Crystal; Space group; Case; Theory; Remark; Result
β-Si3N4; -; N-on-Si antisite defect (N_Si), charge 0, spin 1/2, about C1 symmetry, nucleus: N with 3 N at 1.41 to 1.44 Å, part of the defect and with the most spin; PBEsol on HSE06 geometries; -; "isotropic ¹⁴N hyperfine coupling a 97.1 MHz; axial ¹⁴N hyperfine coupling b (A∥ = a + 2b) 24.1 MHz; quadrupole coupling eQVzz/h of ¹⁴N -5.82 MHz; net spin on the atom (in its Voronoi cell) 0.385 electrons"
2H-AlN; -; defect pair of an Al vacancy defect and a B dopant on an Al site (Vac_Al–B_Al), charge 0, spin 3/2, about C1 symmetry, nucleus: N with 3 Al at 1.86 to 1.88 Å, 3.51 Å from the atom with the most spin; PBEsol on HSE06 geometries; -; "isotropic ¹⁴N hyperfine coupling a 7.43 MHz; axial ¹⁴N hyperfine coupling b (A∥ = a + 2b) 9.32 MHz; quadrupole coupling eQVzz/h of ¹⁴N 3.98 MHz; net spin on the atom (in its Voronoi cell) 0.626 electrons"
Si2N2O; Cmc21; N on O's site, charge 0, spin 1/2, about Cs symmetry, nucleus: N with 3 Si at 1.72 Å, 2.65 Å from the atom with the most spin, mean of 2 alike; PBEsol on HSE06 geometries; -; "isotropic ¹⁴N hyperfine coupling a 7.68 MHz; axial ¹⁴N hyperfine coupling b (A∥ = a + 2b) 4.04 MHz; quadrupole coupling eQVzz/h of ¹⁴N -1.57 MHz; net spin on the atom (in its Voronoi cell) 0.077 electrons"
wurtzite GaN; -; Mn dopant on a Ga site (Mn_Ga), charge 0, spin 2, about C3v symmetry, nucleus: N with 3 Ga at 1.92 to 1.96 Å and 1 Mn at 2.00 Å, 2.0 Å from the atom with the most spin, mean of 3 alike; HSE06; -; "isotropic ¹⁴N hyperfine coupling a 2.65 MHz; axial ¹⁴N hyperfine coupling b (A∥ = a + 2b) -0.70 MHz; quadrupole coupling eQVzz/h of ¹⁴N -1.19 MHz; field-gradient asymmetry η 0.50; net spin on the atom (in its Voronoi cell) 0.054 electrons; net s spin on the atom (in its PAW sphere) 0.003 electrons"
4H-SiC; No. 186; defect pair of a N dopant on a C site and a B dopant on a C site (N_C–B_C), 4H polytype, charge +1, spin 1/2, on the hexagonal site of C and the quasi-cubic site of C, about C1 symmetry, nucleus: N with 4 Si at 1.89 to 1.91 Å, part of the defect, 3.09 Å from the atom with the most spin; r2SCAN on HSE06 geometries; in a test radical the isotropic part was over 25% off the all-electron value; "isotropic ¹⁴N hyperfine coupling a 0.03 MHz; axial ¹⁴N hyperfine coupling b (A∥ = a + 2b) 0.34 MHz"
hexagonal BN; -; defect pair of a N vacancy defect and a B vacancy defect (Vac_N–Vac_B), at the measured lattice, charge -1, spin 1/2, about C2v symmetry, nucleus: N with 3 B at 1.43 to 1.47 Å, 2.49 Å from the atom with the most spin, mean of 2 alike; DD-PBE0 on HSE06 geometries; -; "isotropic ¹⁴N hyperfine coupling a 7.04 MHz; axial ¹⁴N hyperfine coupling b (A∥ = a + 2b) 1.13 MHz; quadrupole coupling eQVzz/h of ¹⁴N -0.05 MHz; net spin on the atom (in its Voronoi cell) 0.017 electrons"